{"compound": "tetragonal ZnInAlTe4", "space_group": "I-4", "method": "DFT (PBEsol)", "bulk modulus [GPa]": 31}